LAK on r2SCAN geometries gives a Ga atom (bonded to 4 O; 2.38 Å from the defect) at interstitial H (charge -1; as a hydroxyl; nearest metals Ga at 2.4 Å, Zn at 2.7 Å, In at 2.7 Å, Ga at 2.9 Å and Ga at 3.0 Å) in amorphous InGaZnO4 (remark: such values missed their lab check; a learned potential made the glass; metals trap two of the electrons, and in HSE06 such forms are almost never as stable as charge +1; includes a lasting rearrangement of the glass) a quadrupole coupling C_Q of ⁷¹Ga of 19.8 MHz.